Simulation summary

HSE predicts that ReMoTe₄ (P6̄m2) (at 0.5 GPa) has a largest spin moment on one atom of 0.951 μB.
LAK gives C16 NiZr₂ (I4/mcm) a density of states within about 0.2 eV of the Fermi level of 0.908 states/eV per atom.
r²SCAN gives PbSi₃C₃Sn (P3m1) (-0.8% biaxial strain in the (0001) plane) (remark: doubtful: the k-mesh, or the interpolation on it, may be too coarse) a density of states within about 0.2 eV of the Fermi level of 0.171 states/eV per atom.
revPBE gives Al₆AgCo₃Ir₂ (P3̄m1) a density of states within about 0.4 eV of the Fermi level of 0.443 states/eV per atom.